Calculated properties

| Crystal | Space group | System | Functional | Median mean free path Λ of thermal energy carriers [nm] | v_median of heat-carrying phonons [km/s] | Median phonon scattering time for heat-carrying modes [ps] |
|---|---|---|---|---|---|---|
| triclinic Ga2MnTeSe3 | P1 | at 600 K | r2SCAN+rVV10 | 40 | 2.0 | 18 |
| monoclinic ThCu2K2S4 | C2/m | at 300 K | r²SCAN | 17 | 2.2 | 7.5 |
| orthorhombic Pd3Ta2S8 | Pbam | at 300 K | r²SCAN | 100 | 2.2 | 41 |
| rhombohedral Mg3B7O13F | R3c | at 600 K | r²SCAN | 36 | 5.4 | 6.3 |